Formula & Space group & Case & Theory & Wavenumber of the lowest-lying optical phonon at the Brillouin zone centre (negative if imaginary) [1/cm] \\
\hline
Ga2AlAsSb2 & P3m1 & +0.5% biaxial strain in the (0001) plane & SevenNet-l3i5 (machine-learned potential) & 42.62 \\